Calculated properties

At the r²SCAN level, the As(N)–Hᵢ pair in wurtzite gallium nitride [P6₃mc] (Cs-symmetric defect, net charge +1) shows a H-N bond distance at the defect in the 72-site cell with one k-point of 1.032 Å and a net integrated spin magnetization of 0 μ_B.

At the RPBE at r2SCAN's lattice level, interstitial H in BN [F-43m] (charge +1, Cs symmetry) shows a length of the defect's H-N bond of 1.015 Å and a H···N distance from the defect H atom to the nearest acceptor it points toward of 1.716 Å.

At the HSE06 at r2SCAN's lattice level, Mg on Si's site next to interstitial H in beta-Si3N4 [P63/m] (charge 0, Cs symmetry) shows a length of the defect's H-N bond of 1.028 Å.

According to r²SCAN, the Zn(Al)–Hᵢ pair in w-aluminum nitride (charge state 0, C_3v symmetry) has a length of the defect's H-N bond of 1.015 Å and a net integrated spin magnetization of 0 μ_B.

At the PBEsol at r2SCAN's lattice level, N on O's site next to interstitial H in monoclinic HfO2 [P21/c] (charge +2, at a 3-fold site of O, C1 symmetry) shows a length of the defect's H-N bond of 1.036 Å and a H···O distance from the defect H atom to the nearest acceptor it points toward of 2.094 Å.